DFT results

Q: What does r2SCAN meta-GGA give for CaCu4Al6 [P-6m2]?
A: The transport spin polarisation Pt (negative for minority spin) is 0.00 %, the lowest Drude plasma frequency in any crystal direction is 4.06 eV, the intraband plasma frequency maximised over crystal directions is 5.81 eV, the resistivity–mean free path product is 18.3 10⁻¹⁶ Ω m², the product of bulk resistivity and mean free path along the most favourable axis is 12.4 10⁻¹⁶ Ω m² and the ρλ figure of merit along the least favorable axis is 23.9 10⁻¹⁶ Ω m².